| formula | case | method | remark | result |
|---|---|---|---|---|
| S vacancy with added 2 F near the interface of amorphous SiO2 on monolayer MoS2 | defect depth 1.5 Å from interface 1, host monolayer MoS2 | TASK | one site in one model; one charge is only metastable; the defect moves or rebonds away from this site; includes a wider rearrangement of the stack; the same calculation in HSE06 missed its lab check | Et − EV (-1/-2, ML MoS2) 2.03 eV |
| twofold-coordinated O with a dangling bond (bonded to two Hf) near the a-HfO2/monolayer-MoS2 interface | within non-crystalline HfO2, 1.2 Å from interface no. 1 | r2SCAN+rVV10 | one site in one model; the same calculation in HSE06 missed its lab check | Et − EV (0/-1, ML MoS2) 0.14 eV |
| an S vacancy near the interface of h-BN on monolayer MoS2 | 1.5 Å into the monolayer MoS2 from interface 2, at a site bonded to 3 Mo | TASK | one site in one model; one charge is only metastable; includes a wider rearrangement of the stack; not converged with the cell's size; the same calculation in HSE06 missed its lab check | Et − EV (+1/0, ML MoS2) -0.11 eV |
| twofold-coordinated O with a dangling bond (bonded to two Al) near the a-Al2O3/monolayer-MoS2 interface | within non-crystalline Al2O3, 1.2 Å from interface no. 1 | TASK | one site in one model; the defect moves or rebonds away from this site; includes a wider rearrangement of the stack; not converged with the cell's size; its depth differs with its charge; the same calculation in HSE06 missed its lab check | Et − EV (+1/-1, ML MoS2) 0.29 eV |